First-principles data

3R-Lu2CCl2 | r2SCAN with spin–orbit coupling (remark: The undoped crystal's own electrons and holes change the coefficient by 10 μV/K or more up to 10¹⁹ per cm³ at 900 K, and the second set's often at heavier doping and lower temperature too. Those values hang on the gap, and on giving electrons and holes the same relaxation time. r2SCAN usually makes a gap too narrow. HSE06 gives these bands a gap of 1.68 eV) | undoped carriers of each sign (600 K): 5.5e+15 per cm³ | undoped carriers of each sign (900 K): 4.2e+17 per cm³
Sr2CaAs2 in Ibam | r2SCAN with spin–orbit coupling | undoped carriers of each sign (900 K): 1.1e+16 per cm³
CuZn2GaTe4 in I-42m | HSE06 with spin–orbit coupling | undoped carriers of each sign (900 K): 3.6e+15 per cm³
GeSe in R-3m | HSE06 with spin–orbit coupling | undoped carriers of each sign (300 K): 7.3e+17 per cm³ | undoped carriers of each sign (600 K): 1.1e+19 per cm³ | undoped carriers of each sign (900 K): 3.2e+19 per cm³
Mg5Pd10Si16 in F-43m | r2SCAN with spin–orbit coupling (remark: The undoped crystal's own electrons and holes change the coefficient by 10 μV/K or more up to 10²¹ per cm³ at 300 K, up to 10²¹ at 600 K and up to 10²¹ at 900 K, and the second set's often at heavier doping and lower temperature too. Those values, of which some even have their sign reversed, hang on the overlap, and on giving electrons and holes the same relaxation time. HSE06 gives these bands no gap) | undoped carriers of each sign (300 K): 3.6e+20 per cm³ | undoped carriers of each sign (600 K): 5.5e+20 per cm³ | undoped carriers of each sign (900 K): 7.9e+20 per cm³
L12 TiPt3 in No. 221 | r2SCAN with spin–orbit coupling (remark: The undoped crystal's own electrons and holes change the coefficient by 10 μV/K or more up to 10²¹ per cm³ at 300 K, up to 10²¹ at 600 K and up to 10²¹ at 900 K, and the second set's often at heavier doping and lower temperature too. Those values, of which some even have their sign reversed, hang on the overlap, and on giving electrons and holes the same relaxation time. HSE06 gives these bands no gap) | undoped carriers of each sign (300 K): 9.8e+20 per cm³ | undoped carriers of each sign (600 K): 1.2e+21 per cm³ | undoped carriers of each sign (900 K): 1.5e+21 per cm³
SrIn in Fdd2 | HSE06 with spin–orbit coupling | undoped carriers of each sign (300 K): 1.4e+20 per cm³ | undoped carriers of each sign (600 K): 2e+20 per cm³ | undoped carriers of each sign (900 K): 3.1e+20 per cm³
Ba3Ag2Te4 in No. 12 | r2SCAN with spin–orbit coupling | undoped carriers of each sign (900 K): 8.5e+15 per cm³
beta-SnSe | HSE06 with spin–orbit coupling | undoped carriers of each sign (300 K): 7.3e+14 per cm³ | undoped carriers of each sign (600 K): 1.9e+17 per cm³ | undoped carriers of each sign (900 K): 1.8e+18 per cm³
BaHgS2 in No. 26 | r2SCAN with spin–orbit coupling | undoped carriers of each sign (900 K): 1.4e+16 per cm³
Ag4CdSi2S7 in No. 9 | r2SCAN with spin–orbit coupling | undoped carriers of each sign (900 K): 1.6e+15 per cm³
PdSb2F12 in No. 2 | r2SCAN with spin–orbit coupling (remark: The undoped crystal's own electrons and holes change the coefficient by 10 μV/K or more up to 10¹⁹ per cm³ at 600 K and up to 10²⁰ at 900 K, and the second set's often at heavier doping and lower temperature too. Those values, of which some even have their sign reversed, hang on the gap, and on giving electrons and holes the same relaxation time. r2SCAN usually makes a gap too narrow. HSE06 gives these bands a gap of 2.87 eV; The holes are so heavy that they may hop rather than move in bands, which the calculation assumes) | undoped carriers of each sign (600 K): 6.7e+17 per cm³ | undoped carriers of each sign (900 K): 1.4e+19 per cm³
CdIn4As4S in R3m | r2SCAN with spin–orbit coupling (remark: The undoped crystal's own electrons and holes change the coefficient by 10 μV/K or more up to 10¹⁸ per cm³ at 300 K, up to 10¹⁹ at 600 K and up to 10²⁰ at 900 K, and the second set's often at heavier doping and lower temperature too. Those values, of which some even have their sign reversed, hang on the gap, and on giving electrons and holes the same relaxation time. r2SCAN usually makes a gap too narrow. HSE06 gives these bands a gap of 0.39 eV) | undoped carriers of each sign (300 K): 1.3e+17 per cm³ | undoped carriers of each sign (600 K): 1.1e+18 per cm³ | undoped carriers of each sign (900 K): 3.3e+18 per cm³
Ca2Ge in No. 62 | HSE06 with spin–orbit coupling | undoped carriers of each sign (600 K): 2.5e+16 per cm³ | undoped carriers of each sign (900 K): 6.5e+17 per cm³
Nb2Ru3Ge2 in No. 160 | HSE06 with spin–orbit coupling | undoped carriers of each sign (600 K): 8.9e+16 per cm³ | undoped carriers of each sign (900 K): 1.7e+18 per cm³
BaRh2Si9 in C2/c | HSE06 with spin–orbit coupling | undoped carriers of each sign (300 K): 3.7e+16 per cm³ | undoped carriers of each sign (600 K): 3.5e+18 per cm³ | undoped carriers of each sign (900 K): 2.1e+19 per cm³
half-Heusler FeZrTe | r2SCAN with spin–orbit coupling (remark: The undoped crystal's own electrons and holes change the coefficient by 10 μV/K or more up to 10¹⁸ per cm³ at 900 K, and the second set's often at heavier doping and lower temperature too. Those values hang on the gap, and on giving electrons and holes the same relaxation time. r2SCAN usually makes a gap too narrow. HSE06 gives these bands a gap of 1.77 eV) | undoped carriers of each sign (900 K): 2.9e+17 per cm³
Sb2Se3 in No. 12 | r2SCAN with spin–orbit coupling (remark: The undoped crystal's own electrons and holes change the coefficient by 10 μV/K or more up to 10¹⁸ per cm³ at 600 K and up to 10¹⁹ at 900 K, and the second set's often at heavier doping and lower temperature too. Those values, of which some even have their sign reversed, hang on the gap, and on giving electrons and holes the same relaxation time. r2SCAN usually makes a gap too narrow. HSE06 gives these bands a gap of 0.75 eV) | undoped carriers of each sign (300 K): 2.5e+14 per cm³ | undoped carriers of each sign (600 K): 2.6e+17 per cm³ | undoped carriers of each sign (900 K): 4.1e+18 per cm³
CuSnAsS4 in Imma | HSE06 with spin–orbit coupling | undoped carriers of each sign (600 K): 1.2e+17 per cm³ | undoped carriers of each sign (900 K): 2.1e+18 per cm³
Ca3GeO in No. 62 | r2SCAN with spin–orbit coupling (remark: The undoped crystal's own electrons and holes change the coefficient by 10 μV/K or more up to 10¹⁸ per cm³ at 600 K and up to 10¹⁹ at 900 K, and the second set's often at heavier doping and lower temperature too. Those values hang on the gap, and on giving electrons and holes the same relaxation time. r2SCAN usually makes a gap too narrow. HSE06 gives these bands a gap of 0.65 eV) | undoped carriers of each sign (300 K): 2.4e+15 per cm³ | undoped carriers of each sign (600 K): 3.9e+17 per cm³ | undoped carriers of each sign (900 K): 3.1e+18 per cm³
BaAg2TiSe3S in No. 1 | HSE06 with spin–orbit coupling | undoped carriers of each sign (900 K): 3.3e+16 per cm³
Cu4In3AlSe8 in No. 1 | r2SCAN with spin–orbit coupling (remark: The undoped crystal's own electrons and holes change the coefficient by 10 μV/K or more up to 10¹⁹ per cm³ at 600 K and up to 10²⁰ at 900 K, and the second set's often at heavier doping and lower temperature too. Those values, of which some even have their sign reversed, hang on the gap, and on giving electrons and holes the same relaxation time. r2SCAN usually makes a gap too narrow. HSE06 gives these bands a gap of 1.01 eV) | undoped carriers of each sign (300 K): 1.1e+16 per cm³ | undoped carriers of each sign (600 K): 7.4e+17 per cm³ | undoped carriers of each sign (900 K): 4.2e+18 per cm³
Ca3TeS2 in No. 164 | r2SCAN with spin–orbit coupling | undoped carriers of each sign (900 K): 2.2e+16 per cm³
GaP | r2SCAN with spin–orbit coupling | undoped carriers of each sign (900 K): 1.6e+15 per cm³